* (110) CsCl-type ZnTi surface, 6.6 Å film: PBEsol average nearest-neighbor distance 2.662 Å, film thickness (nucleus to nucleus) 4.471 Å, shortest interatomic contact 2.638 Å
* cubic ordered Si0.875Ge0.125 (space group P-43m, #215): PET-OMat-S (machine-learned potential) VRH shear modulus G 58.85 GPa, Young's modulus (Voigt–Reuss–Hill average) 143.1 GPa, mixing enthalpy (reference states: Ge and Si, both in space group Fd-3m) 7.974 meV per atom, isotropic Poisson ratio (VRH) 0.215, Vickers hardness (empirical model) 8.886 GPa, polycrystalline longitudinal sound velocity 7.765 km/s